Simulation summary

Within HSE06 hybrid DFT, Ba12Sr3PTe14 (space group Fmm2) (remark: doubtful: the cells may be in different spin or electronic states, so their differences needn't come from the stated change) is found to have a calculated widest DOS gap near the Fermi level E<sub>F</sub> of 1.892 eV. Experiment gives undoped SiC (4H, P63mc) a band gap of 3.26 eV (indirect). B<sub>C</sub> (site 2 of 2) in 4H-silicon carbide (space group #186) (1 out of 16) was studied in GFN1-xTB (tight binding), where its calculated widest DOS gap near the Fermi level E<sub>F</sub> equals 1.853 eV and its calculated E<sub>LUMO</sub> − E<sub>HOMO</sub> equals 0.000 eV.